Computed values

SiO2 in P6222 was studied in DFT (PBE) (remark: doubtful: it includes the strain energy of another functional's geometry), where its formation energy equals -2.76 eV/atom. In the lab, SiO2 (alpha quartz, P3121) shows a formation enthalpy of -910.94 kJ/mol.
Within PET-OMat-S (machine-learned potential), CoGe in Pnma is found to have a formation energy of -0.21 eV/atom.
Within RPBE, SiGe in P63/mmc (remark: doubtful: it includes the strain energy of another functional's geometry) is found to have a formation energy of 0.38 eV/atom.
VOs2Al intermetallic in No. 225 was studied in r2SCAN+rVV10, where its formation energy equals -0.59 eV/atom.